decomposition of chemisorbed or physisorbed NiI₂ to surface-bound NiI and I on Ni/Si-terminated NiSi(111)
functional: rev-vdW-DF2
Ni-I distance in the transition state (breaking bond): 2.79 Å
magnitude of the transition state's imaginary frequency (rigid slab): 25 cm-1
net Bader charge on the adsorbate in the transition state: -0.86 e
zero-point correction to the forward barrier: -0.01 eV